## tetragonal AgCuHgSnSe<sub>4</sub> (#82)
HSE06 hybrid DFT results
remark: doubtful: the gap is so narrow that the bands may be inverted
electron band mass: 0.03 m_e

## monoclinic KSePTe (#9)
r2SCAN meta-GGA results
remark: doubtful
electron band mass: 1.69 m_e

## La2In2O2Se3S (Pmc21)
DFT (PBEsol) results
electron band mass: 0.30 m_e

## orthorhombic Cs<sub>2</sub>CaICl<sub>3</sub> (#71)
HSE06 hybrid DFT results
electron band mass: 0.44 m_e

## BaAlGaSiSe6 (P1)
PBEsol+D3 results
electron band mass: 0.42 m_e

## Zn3AsI3 (Pm)
PBEsol+U results
electron band mass: 0.14 m_e

## tetragonal RbMgCsF<sub>4</sub> (#107)
r2SCAN+D3(BJ) results
electron band mass: 0.49 m_e

## triclinic AgAlGeSeS<sub>3</sub> (#1)
r2SCAN meta-GGA results
electron band mass: 0.29 m_e

## trigonal InSb<sub>3</sub>N<sub>2</sub>As<sub>2</sub> (#156)
HSE06 hybrid DFT results
electron band mass: 0.55 m_e

## trigonal SrSbPO<sub>6</sub> (#149)
optPBE-vdW results
electron band mass: 0.47 m_e

## monoclinic Tl<sub>2</sub>PdHgBr<sub>6</sub> (#12)
DFT (PBEsol) results
electron band mass: 1.29 m_e

## monoclinic ordered NaIn<sub>2</sub>I<sub>0.5</sub>Cl<sub>2.5</sub> (#12)
r2SCAN meta-GGA results
remark: doubtful
electron band mass: 0.44 m_e

## orthorhombic ordered Ba<sub>0.5</sub>Sr<sub>0.5</sub>PbO<sub>3</sub> (#44)
PBEsol+D3(BJ) results
electron band mass: 0.42 m_e

## triclinic LiCuAl<sub>2</sub>SeTe<sub>3</sub> (#1)
DFT (PBEsol) results
electron band mass: 0.18 m_e

## rhombohedral LuRhH<sub>6</sub> (#166)
mTASK results
electron band mass: 0.52 m_e

## tetragonal YBiO<sub>4</sub> (#141)
DFT (PBEsol) results
electron band mass: 0.23 m_e

## trigonal Mg<sub>2</sub>PbHgTe<sub>4</sub> (#156)
DFT-LDA results
electron band mass: 0.14 m_e

## Mg2MoO5 (Cmcm)
DFT (PBEsol) results
electron band mass: 1.35 m_e

## Sn2PtS4Se2 (P3m1)
HSE06+D3(BJ) results
electron band mass: 0.43 m_e

## monoclinic Te4Sb3AsBr4 (Cm, monoclinic)
DFT-LDA results
remark: doubtful
electron band mass: 0.21 m_e

## tetragonal MgBeGeSiAs<sub>4</sub> (#82)
HSE06 hybrid DFT results
electron band mass: 0.31 m_e

## monoclinic Na<sub>2</sub>LaBiTe<sub>4</sub> (#10)
OFR2 results
electron band mass: 0.26 m_e

## monoclinic ordered Mg<sub>0.5</sub>Hg<sub>0.25</sub>Zn<sub>0.25</sub>Te<sub>0.75</sub>S<sub>0.25</sub> (#8)
DFT (PBEsol) results
electron band mass: 0.11 m_e

## trigonal RbIrS<sub>2</sub> (#164)
MS1 results
electron band mass: 0.46 m_e